Calculated properties

Pt<sub>12</sub>PdAu<sub>2</sub> intermetallic in C2/m, no. 12; PBEsol; energy of formation: 0.01 eV/atom
PtNiGe2 in Pmn21; PBE; energy of formation: -0.35 eV/atom
yttrium titanium germanide YTiGe in P4/nmm, no. 129; LDA (remark: doubtful: it includes the strain energy of another functional's geometry); energy of formation: -0.76 eV/atom
TlSrI3 in Cmcm; PBEsol; energy of formation: -1.43 eV/atom